Calculated properties

At the PBEsol on r2SCAN+rVV10 geometries level, the Cu(001)/P4mm-PbZr0.5Ti0.5O3(001)/Cu(001) junction in short circuit (16 cation planes thick, ending in (Zr,Ti)O2 below and PbO above, ordered alloy, fcc Cu strained to fit the film, single domain, polarized away from the top interface) (remark: the same calculation in HSE06 missed its lab check; an interface reacted; a band edge may be pinned at the Fermi level) shows a Schottky barrier for electrons Φ_Bn (P away from the contact) of 0.84 eV, an electron barrier Φ_e at the interface with positive bound polarization charge of 0.18 eV, a hole injection barrier at the electrode from which the polarization points away of 1.56 eV and a Schottky barrier for holes Φ_Bp (P toward the contact) of 2.21 eV. According to PBEsol with a finer k-mesh on r2SCAN+rVV10 geometries, an MFM capacitor at V = 0 (film: Pca21 ZrO2 (001), both electrodes: TiN (111) with Ti termination) (8 cation planes thick, rock-salt TiN strained to fit the film, abrupt single-domain model, polarization counted from cubic fluorite, with 1/2 H added for each outermost cation at its top interface, polarized toward the top interface) (remark: the same calculation in HSE06 missed its lab check) has a Schottky barrier for electrons Φ_Bn (P away from the contact) of 0.77 eV, an electron barrier Φ_e at the interface with positive bound polarization charge of 0.52 eV, a hole injection barrier at the electrode from which the polarization points away of 3.08 eV and a Schottky barrier for holes Φ_Bp (P toward the contact) of 3.33 eV. According to RPBE on r2SCAN+rVV10 geometries, a short-circuited W(110)/wurtzite Al0.67Sc0.33N(0001)/W(110) capacitor (film thickness: 10 cation planes, alloy order: zigzag minority-cation chains, electrodes: bcc W strained to the film, interfaces: abrupt, single domain) (remark: the same calculation in HSE06 missed its lab check) has a Schottky barrier for electrons Φ_Bn (P away from the contact) of 0.83 eV, an electron barrier Φ_e at the interface with positive bound polarization charge of 1.33 eV, a hole injection barrier at the electrode from which the polarization points away of 2.16 eV and a Schottky barrier for holes Φ_Bp (P toward the contact) of 1.66 eV. At the PBEsol with a finer k-mesh on r2SCAN+rVV10 geometries level, WZ Al0.67Sc0.33N(0001) between (0001)-oriented ruthenium plates with no voltage across them (8 cation planes thick, ordered alloy with zigzag chains of the rarer cation, hcp Ru strained to fit the film, abrupt single-domain model, with 1 N added for each outermost cation at its top interface, polarized toward the top interface) (remark: the same calculation in HSE06 missed its lab check) shows a Schottky barrier for electrons Φ_Bn (P away from the contact) of 1.25 eV, an electron barrier Φ_e at the interface with positive bound polarization charge of 1.65 eV, a hole injection barrier at the electrode from which the polarization points away of 1.64 eV and a Schottky barrier for holes Φ_Bp (P toward the contact) of 1.24 eV. At the LDA on r2SCAN+rVV10 geometries level, a shorted capacitor of polar (Pca21) Hf0.5Zr0.5O2 (001) between CoAl(110) electrodes (8 cation planes thick, ordered alloy, CsCl-type CoAl strained to fit the film, abrupt single-domain model, polarization counted from cubic fluorite) (remark: the same calculation in HSE06 missed its lab check; the electrode is strained by up to 6.9%; sensitive to spin) shows a Schottky barrier for electrons Φ_Bn (P away from the contact) of 0.99 eV, an electron barrier Φ_e at the interface with positive bound polarization charge of 2.09 eV and a Schottky barrier for holes Φ_Bp (P toward the contact) of 1.92 eV. At the PBEsol with a finer k-mesh on r2SCAN+rVV10 geometries level, a short-circuited Pt(111)/wurtzite Al0.67Sc0.33N(0001)/Pt(111) capacitor (8 cation planes thick, ordered alloy (minority cations in zigzag chains), epitaxially strained fcc Pt, ideally abrupt interfaces, single polar domain, Ta as the top electrode's first atomic plane, P down, away from the top interface) (remark: the same calculation in HSE06 missed its lab check; an electrode reconstructed) shows a Schottky barrier for electrons Φ_Bn (P away from the contact) of 0.57 eV, an electron barrier Φ_e at the interface with positive bound polarization charge of 1.94 eV, a hole injection barrier at the electrode from which the polarization points away of 2.35 eV and a Schottky barrier for holes Φ_Bp (P toward the contact) of 0.98 eV. According to RPBE on r2SCAN+rVV10 geometries, a shorted capacitor with O-ended IrO2(100) electrodes on both sides of monoclinic (P21/c) ZrO2 (001) (8 cation planes thick, clamped to the polar phase's lattice, twofold axis a along the polar phase's long axis, rutile IrO2 strained to fit the film, single domain) (remark: the same calculation in HSE06 missed its lab check; an electrode reconstructed) has an n-type Schottky barrier height Φ_Bn (mean of the two interfaces) of 1.79 eV and a two-interface average hole barrier Φ_h of 1.96 eV. According to PBEsol with a finer k-mesh on r2SCAN+rVV10 geometries, an MFM capacitor at V = 0 (film: Pca21 Hf0.5Zr0.5O2 (001), both electrodes: TaN (111) with Ta termination) (8 cation planes thick, ordered alloy, rock-salt TaN strained to fit the film, abrupt single-domain model, polarization counted from cubic fluorite, with 1 O added for each outermost cation at its top interface, polarized toward the top interface) (remark: the same calculation in HSE06 missed its lab check; an electrode reconstructed) has a Schottky barrier for electrons Φ_Bn (P away from the contact) of 0.82 eV, an electron barrier Φ_e at the interface with positive bound polarization charge of 0.62 eV, a hole injection barrier at the electrode from which the polarization points away of 3.23 eV and a Schottky barrier for holes Φ_Bp (P toward the contact) of 3.43 eV. At the PBEsol on r2SCAN+rVV10 geometries level, (001)-oriented polar orthorhombic HfO2 (space group Pca2_1) between short-circuited (110)-oriented tungsten electrodes (8 cation planes thick, bcc W strained to fit the film, abrupt single-domain model, polarization counted from cubic fluorite, with 1/2 O removed and 1/2 N added for each outermost cation at its top interface, polarized away from the top interface) (remark: the same calculation in HSE06 missed its lab check) shows a Schottky barrier for electrons Φ_Bn (P away from the contact) of 1.52 eV, an electron barrier Φ_e at the interface with positive bound polarization charge of 2.04 eV, a hole injection barrier at the electrode from which the polarization points away of 2.89 eV and a Schottky barrier for holes Φ_Bp (P toward the contact) of 2.37 eV. At the r2SCAN+rVV10 level, an MFM capacitor at V = 0 (film: Pca21 Hf0.5Zr0.5O2 (001), both electrodes: TiN (111) with Ti termination) (8 cation layers thick, ordered alloy, rock-salt TiN strained to match the film, abrupt interfaces, single domain, polarization referenced to cubic fluorite, 1/2 extra N per outermost cation at the top interface, polarization pointing away from that interface) (remark: the same calculation in HSE06 missed its lab check; the film became distorted at an interface) shows an electron barrier Φ_e at the interface with positive bound polarization charge of 0.37 eV. At the RPBE on r2SCAN+rVV10 geometries level, an MFM capacitor at V = 0 (film: Pca21 HfO2 (001), both electrodes: TiN (111) with Ti termination) (8 cation planes thick, rock-salt TiN strained to fit the film, abrupt single-domain model, polarization counted from cubic fluorite, with 1/2 O removed for each outermost cation at its top interface, polarized toward the top interface) (remark: the same calculation in HSE06 missed its lab check; electrons in the film probably pin an interface's barrier) shows a Schottky barrier for electrons Φ_Bn (P away from the contact) of 0.94 eV, an electron barrier Φ_e at the interface with positive bound polarization charge of 0.35 eV, a hole injection barrier at the electrode from which the polarization points away of 3.59 eV and a Schottky barrier for holes Φ_Bp (P toward the contact) of 4.18 eV. According to r2SCAN+rVV10, a wurtzite Al0.86Sc0.14N(0001) capacitor with W-terminated WN(0001) electrodes under short-circuit boundary conditions (WN of NiAs structure type constrained to the film's in-plane cell, ordered alloy 8 cationic layers thick with minority cations along zigzag chains, one domain, sharp interfaces) (remark: the same calculation in HSE06 missed its lab check) has a Schottky barrier for electrons Φ_Bn (P away from the contact) of 1.36 eV, an electron barrier Φ_e at the interface with positive bound polarization charge of 2.12 eV, a hole injection barrier at the electrode from which the polarization points away of 2.57 eV and a Schottky barrier for holes Φ_Bp (P toward the contact) of 1.81 eV. According to PBEsol on r2SCAN+rVV10 geometries, a shorted thin-film capacitor of wurtzite-structured Al0.67Sc0.33N(0001) with Ti-terminated TiN(111) as top and bottom electrodes (8 cation planes thick, ordered alloy with zigzag chains of the rarer cation, rock-salt TiN strained to fit the film, single domain, with Mg in place of all the outermost cations at its top interface, polarized toward the top interface) (remark: the same calculation in HSE06 missed its lab check; the electrode is strained by up to 5.6%; an interface reacted) has a Schottky barrier for electrons Φ_Bn (P away from the contact) of 0.37 eV, an electron barrier Φ_e at the interface with positive bound polarization charge of 0.92 eV, a hole injection barrier at the electrode from which the polarization points away of 2.39 eV and a Schottky barrier for holes Φ_Bp (P toward the contact) of 1.84 eV. At the LDA on r2SCAN+rVV10 geometries level, a shorted capacitor of polar (Pca21) Hf0.5Zr0.5O2 (001) between Mo(110) electrodes (8 cation planes thick, ordered alloy, bcc Mo strained to fit the film, abrupt single-domain model, polarization counted from cubic fluorite, with Mo in place of all the outermost cations and 1 O added for each outermost cation at its top interface, polarized away from the top interface) (remark: the same calculation in HSE06 missed its lab check; sensitive to spin; the film became distorted at an interface) shows a Schottky barrier for electrons Φ_Bn (P away from the contact) of 2.31 eV, an electron barrier Φ_e at the interface with positive bound polarization charge of 1.12 eV, a hole injection barrier at the electrode from which the polarization points away of 1.70 eV and a Schottky barrier for holes Φ_Bp (P toward the contact) of 2.88 eV. At the spin-polarized r2SCAN+rVV10 on geometries relaxed without spin level, a shorted capacitor of tetragonal (P4mm) BaTiO3 (001) between V(001) electrodes (17 cation planes thick, ending in BaO, bcc V strained to fit the film, started as one domain, polarity named as it started) (remark: the same calculation in HSE06 missed its lab check; the electrode is strained by up to 5.9%; the film split into two opposed domains, so its polarization and field are only means; carriers spilled into the film in r2SCAN+rVV10, so barriers and fields reflect a pinned band edge, not the interface; rough, as the potential in the film isn't linear) shows a Schottky barrier for electrons Φ_Bn (P away from the contact) of -0.43 eV, an electron barrier Φ_e at the interface with positive bound polarization charge of -0.41 eV, a hole injection barrier at the electrode from which the polarization points away of 2.59 eV and a Schottky barrier for holes Φ_Bp (P toward the contact) of 2.57 eV. According to PBEsol with a finer k-mesh on r2SCAN+rVV10 geometries, a shorted Hf0.5Zr0.5O2-based FeCAP (Pca21 phase, (001) orientation) with CoSi2(001) electrodes terminated by silicon (8 cation planes thick, ordered alloy, fluorite-type CoSi2 strained to fit the film, abrupt single-domain model, polarization counted from cubic fluorite, with 1/2 N added for each outermost cation at its top interface, polarized toward the top interface) (remark: the same calculation in HSE06 missed its lab check; the electrode is strained by up to 5.1%) has a Schottky barrier for electrons Φ_Bn (P away from the contact) of 1.19 eV, an electron barrier Φ_e at the interface with positive bound polarization charge of 0.77 eV, a hole injection barrier at the electrode from which the polarization points away of 2.84 eV and a Schottky barrier for holes Φ_Bp (P toward the contact) of 3.26 eV. According to RPBE on r2SCAN+rVV10 geometries, a shorted capacitor of polar (Pca21) Hf0.5Zr0.5O2 (111) between Ru(0001) electrodes (6 cation planes thick, ordered alloy, hcp Ru strained to fit the film, abrupt single-domain model, polarization counted from cubic fluorite, with Sn in place of all the outermost cations at its top interface, polarized away from the top interface) (remark: the same calculation in HSE06 missed its lab check; the film became distorted at an interface) has a Schottky barrier for electrons Φ_Bn (P away from the contact) of 2.26 eV, an electron barrier Φ_e at the interface with positive bound polarization charge of 1.89 eV, a hole injection barrier at the electrode from which the polarization points away of 1.82 eV and a Schottky barrier for holes Φ_Bp (P toward the contact) of 2.18 eV. According to PBEsol on r2SCAN+rVV10 geometries, a short-circuited Mo(110)/wurtzite Al0.67Sc0.33N(0001)/Mo(110) capacitor (8 cation planes thick, ordered alloy with zigzag chains of the rarer cation, at +2% biaxial strain, bcc Mo strained to fit the film, abrupt single-domain model) (remark: the same calculation in HSE06 missed its lab check; the electrode is strained by up to 5.7%) has a Schottky barrier for electrons Φ_Bn (P away from the contact) of 0.56 eV, an electron barrier Φ_e at the interface with positive bound polarization charge of 0.78 eV, a hole injection barrier at the electrode from which the polarization points away of 1.81 eV and a Schottky barrier for holes Φ_Bp (P toward the contact) of 1.58 eV. According to RPBE on r2SCAN+rVV10 geometries, a shorted capacitor of polar (Pca21) ZrO2 (111) between Ru(0001) electrodes (10 cation planes thick, hcp Ru strained to fit the film, abrupt single-domain model, polarization counted from cubic fluorite) (remark: the same calculation in HSE06 missed its lab check) has a Schottky barrier for electrons Φ_Bn (P away from the contact) of 1.44 eV, an electron barrier Φ_e at the interface with positive bound polarization charge of 1.66 eV, a hole injection barrier at the electrode from which the polarization points away of 2.48 eV and a Schottky barrier for holes Φ_Bp (P toward the contact) of 2.26 eV. At the PBEsol on r2SCAN+rVV10 geometries level, a shorted capacitor of polar (Pca21) Hf0.5Zr0.5O2 (111) between Pt(111) electrodes (6 cation planes thick, ordered alloy, fcc Pt strained to fit the film, abrupt single-domain model, polarization counted from cubic fluorite, with Si in place of all the outermost cations at its top interface, polarized away from the top interface) (remark: the same calculation in HSE06 missed its lab check; an electrode reconstructed; rough, as the potential in the film isn't linear; the film became distorted at an interface) shows a Schottky barrier for electrons Φ_Bn (P away from the contact) of 3.15 eV, an electron barrier Φ_e at the interface with positive bound polarization charge of 2.16 eV, a hole injection barrier at the electrode from which the polarization points away of 0.69 eV and a Schottky barrier for holes Φ_Bp (P toward the contact) of 1.69 eV. According to PBEsol with a finer k-mesh on r2SCAN+rVV10 geometries, the Pd(001)/P4mm-PbZr0.5Ti0.5O3(001)/Pd(001) junction in short circuit (16 cation planes thick, ending in (Zr,Ti)O2 below and PbO above, ordered alloy, fcc Pd strained to fit the film, single domain, polarized toward the top interface) (remark: the same calculation in HSE06 missed its lab check; sensitive to the k-mesh; sensitive to spin) has a Schottky barrier for electrons Φ_Bn (P away from the contact) of 1.55 eV, an electron barrier Φ_e at the interface with positive bound polarization charge of 1.73 eV, a hole injection barrier at the electrode from which the polarization points away of 0.84 eV and a Schottky barrier for holes Φ_Bp (P toward the contact) of 0.66 eV. At the LDA on r2SCAN+rVV10 geometries level, (001)-oriented polar orthorhombic Hf0.5Zr0.5O2 (space group Pca2_1) between short-circuited (110)-oriented niobium electrodes (thickness 8 cation planes, chemically ordered alloy, bcc-Nb strained in plane to the ferroelectric, atomically sharp interfaces, monodomain, polarization with respect to the cubic fluorite phase) (remark: the same calculation in HSE06 missed its lab check) shows an electron barrier Φ_e at the interface with positive bound polarization charge of 0.81 eV. According to PBEsol on r2SCAN+rVV10 geometries, a shorted capacitor of tetragonal (P42/nmc) ZrO2 (100) between RuAl(110) electrodes (8 cation planes thick, clamped to the polar phase's lattice, pseudocubic indices, fourfold axis in the plane along the polar phase's long axis, CsCl-type RuAl strained to fit the film, abrupt single-domain model) (remark: the same calculation in HSE06 missed its lab check) has an n-type Schottky barrier height Φ_Bn (mean of the two interfaces) of 0.91 eV and a two-interface average hole barrier Φ_h of 3.12 eV. According to r2SCAN+rVV10, a shorted capacitor of polar (Pca21) Hf0.5Zr0.5O2 (111) between Rh(111) electrodes (6 cation planes thick, ordered alloy, fcc Rh strained to fit the film, abrupt single-domain model, polarization counted from cubic fluorite, with 1/2 O removed and 1/2 N added for each outermost cation at its top interface, polarized away from the top interface) (remark: the same calculation in HSE06 missed its lab check) has a Schottky barrier for electrons Φ_Bn (P away from the contact) of 1.86 eV, an electron barrier Φ_e at the interface with positive bound polarization charge of 2.18 eV, a hole injection barrier at the electrode from which the polarization points away of 2.73 eV and a Schottky barrier for holes Φ_Bp (P toward the contact) of 2.41 eV. At the PBEsol on r2SCAN+rVV10 geometries level, a shorted capacitor of polar (Pca21) Hf0.5Zr0.5O2 (001) between RuAl(110) electrodes (8 cation planes thick, ordered alloy, CsCl-type RuAl strained to fit the film, abrupt single-domain model, polarization counted from cubic fluorite, with 1/2 O added and 1/2 H added for each outermost cation at its top interface, polarized toward the top interface) (remark: the same calculation in HSE06 missed its lab check) shows a Schottky barrier for electrons Φ_Bn (P away from the contact) of 1.39 eV, an electron barrier Φ_e at the interface with positive bound polarization charge of 1.63 eV, a hole injection barrier at the electrode from which the polarization points away of 2.65 eV and a Schottky barrier for holes Φ_Bp (P toward the contact) of 2.40 eV. According to TASK on r2SCAN+rVV10 geometries, (001)-oriented polar orthorhombic ZrO2 (space group Pca2_1) between short-circuited (110)-oriented tungsten electrodes (8 cation planes thick, bcc W strained to fit the film, abrupt single-domain model, polarization counted from cubic fluorite, with 1/2 H added for each outermost cation at its top interface, polarized away from the top interface) (remark: the same calculation in HSE06 missed its lab check) has a Schottky barrier for electrons Φ_Bn (P away from the contact) of 1.86 eV, an electron barrier Φ_e at the interface with positive bound polarization charge of 2.26 eV, a hole injection barrier at the electrode from which the polarization points away of 3.26 eV and a Schottky barrier for holes Φ_Bp (P toward the contact) of 2.87 eV. At the r2SCAN+rVV10 level, a (001)-oriented ferroelectric PbZr0.5Ti0.5O3 film (P4mm) sandwiched between short-circuited VN(001) electrodes (17 cation planes thick, ending in PbO, ordered alloy, rock-salt VN strained to fit the film, abrupt single-domain model) (remark: the same calculation in HSE06 missed its lab check; carriers spilled into the film in r2SCAN+rVV10, so barriers and fields reflect a pinned band edge, not the interface) shows a Schottky barrier for electrons Φ_Bn (P away from the contact) of -0.15 eV, an electron barrier Φ_e at the interface with positive bound polarization charge of 0.61 eV, a hole injection barrier at the electrode from which the polarization points away of 2.95 eV and a Schottky barrier for holes Φ_Bp (P toward the contact) of 2.19 eV. According to spin-polarized r2SCAN+rVV10 on geometries relaxed without spin, (001)-oriented tetragonal P4mm BaTiO3 sandwiched between SrO-terminated SrRuO3(001) (bottom) and Ir(001) (top), with the electrodes shorted (17 cation planes ending in TiO2, cubic perovskite SrRuO3 and fcc Ir electrodes coherently matched to the film, abrupt single-domain model, P pointing from the top interface toward the bottom after self-switching from the opposite polarity) (remark: the same calculation in HSE06 missed its lab check; sensitive to spin; a band edge is near the Fermi level in r2SCAN+rVV10, so carriers may spill into the film) has a Schottky barrier for electrons Φ_Bn (P away from the contact) of 0.44 eV, an electron barrier Φ_e at the interface with positive bound polarization charge of 0.05 eV, a hole injection barrier at the electrode from which the polarization points away of 1.78 eV and a Schottky barrier for holes Φ_Bp (P toward the contact) of 2.17 eV. According to RPBE on r2SCAN+rVV10 geometries, a short-circuited Au(001)/wurtzite Al0.67Sc0.33N(0001)/Au(001) capacitor (single-domain ordered-alloy slab with 8 cation planes, minority cations forming zigzag chains, fcc gold strained to fit the slab, atomically abrupt interfaces) (remark: the same calculation in HSE06 missed its lab check) has a Schottky barrier for electrons Φ_Bn (P away from the contact) of 1.80 eV, an electron barrier Φ_e at the interface with positive bound polarization charge of 1.21 eV, a hole injection barrier at the electrode from which the polarization points away of 0.95 eV and a Schottky barrier for holes Φ_Bp (P toward the contact) of 1.54 eV. According to PBEsol on r2SCAN+rVV10 geometries, a shorted thin-film capacitor of wurtzite-structured Al0.75Y0.25N(0001) with N-terminated ZrN(111) as top and bottom electrodes (rock-salt ZrN contacts strained to fit a film 8 cation layers thick, ordered alloy with the less common cation in zigzag chains, single polarization domain) (remark: the same calculation in HSE06 missed its lab check; an electrode reconstructed; an interface reacted) has a Schottky barrier for electrons Φ_Bn (P away from the contact) of 2.40 eV, an electron barrier Φ_e at the interface with positive bound polarization charge of 1.65 eV, a hole injection barrier at the electrode from which the polarization points away of 0.36 eV and a Schottky barrier for holes Φ_Bp (P toward the contact) of 1.11 eV. According to TASK on r2SCAN+rVV10 geometries, a HfN/Hf0.5Zr0.5O2/HfN capacitor (polar Pca2_1 (001) film, (110) electrodes, short-circuited) (8 cation layers, ordered alloy, rock-salt HfN strained to match the film, abrupt interfaces, single domain, polarization referenced to cubic fluorite) (remark: the same calculation in HSE06 missed its lab check; the electrode is strained by up to 5.1%; electrons in the film probably pin an interface's barrier) has a Schottky barrier for electrons Φ_Bn (P away from the contact) of 0.89 eV, an electron barrier Φ_e at the interface with positive bound polarization charge of 0.27 eV, a hole injection barrier at the electrode from which the polarization points away of 4.42 eV and a Schottky barrier for holes Φ_Bp (P toward the contact) of 5.04 eV. At the TASK on r2SCAN+rVV10 geometries level, FE Hf0.5Zr0.5O2(111) (Pca2_1) between (111)-oriented iridium plates with no voltage across them (6 cation planes thick, ordered alloy, fcc Ir strained to fit the film, abrupt single-domain model, polarization counted from cubic fluorite, with 1/2 N added for each outermost cation at its top interface, polarized away from the top interface) (remark: the same calculation in HSE06 missed its lab check) shows a Schottky barrier for electrons Φ_Bn (P away from the contact) of 3.34 eV, an electron barrier Φ_e at the interface with positive bound polarization charge of 2.76 eV, a hole injection barrier at the electrode from which the polarization points away of 1.97 eV and a Schottky barrier for holes Φ_Bp (P toward the contact) of 2.55 eV.